DFT results

When ordered Sc0.5Ga0.5N [P4mm] is calculated with DFT (PBEsol), the formation energy per atom is -1.07 eV/atom.

When FeNi4 [I4/m] is calculated with optB88-vdW, the net spin moment is 1.01 μB/atom. In experiments on FeNi4 (fcc, Fm-3m), the saturation moment per atom is 1 μB (0 K).

We ran PET-OMat-S (machine-learned potential) on Sn3As2Se6 [P-3] and found that its arithmetic mean of the Voigt and Reuss shear moduli is 11.91 GPa, its Hill-averaged Young's modulus is 31.69 GPa, its elastic stiffness c11 is 46.54 GPa, its elastic stiffness c12 is 27.34 GPa, its elastic stiffness c13 is 23.78 GPa and its elastic stiffness c33 is 39.49 GPa.

When ordered In0.2Ga0.8P0.2As0.8 [R3m] (at 1 GPa) is calculated with PET-OMat-S+D3(BJ) (machine-learned potential), the average volume per atom is 23.1 Å³ per atom.

When ordered LaTa0.5Nb1.5Au2 [C222] is calculated with HSE06 hybrid DFT, the average volume per atom is 21.8 Å³ per atom.

We ran HSE06 hybrid DFT on ordered PbCdS1.5Te0.5 [R3m] and found that its theoretical band gap Eg is 1.20 eV.

We ran r2SCAN meta-GGA on ordered In0.5Al0.5P0.5As0.5 [Pmm2] and found that its average volume per atom is 24.2 Å³ per atom.

We ran DFT (PBEsol) on Ir2VMo [P4/mmm] and found that its bulk modulus B is 319 GPa.